Calculated properties

We ran PBEsol on a 4-atom molybdenum nucleus on the surface of monolayer WSe2 (most favorable adsorption geometry found, cluster unreacted with the surface) (remark: the same calculation in r2SCAN+rVV10 missed its lab check; rests on an intact structure that is metastable against reacting with the surface) and found that its binding energy per atom against isolated adatoms (positive if bound) is 2.79 eV, its energy to detach one atom as an isolated adatom is 4.04 eV, its energy per atom relative to the bulk metal is 3.37 eV, its binding energy per atom against free atoms (positive if bound) is 3.75 eV and its energy to split into adsorbed clusters of 2 and 2 atoms is 3.50 eV.